Task: estimate the DFT-r2SCAN result for an extra Sb atom in amorphous sp²-bonded BN (charge +1, mean over cells' lowest sites) (remark: this method missed its lab check; the glass is a bond-switching model; the guest binds to a flaw of the glass in some cells).
Answer: distance between Sb and the closest atom 2.13 Å